DFT results

At the HSE06@PBE level, a freestanding sheet of Sb$_{4}$Se$_{3}$Te$_{3}$ shows a CBM depth below vacuum of 4.66 eV.